formula  symmetry  functional  bulk modulus [GPa]
ScAuGa  P-62m, hexagonal  PET-OMAD-S (machine-learned potential)  108
RuSn2  Fm-3m, cubic  PBEsol  118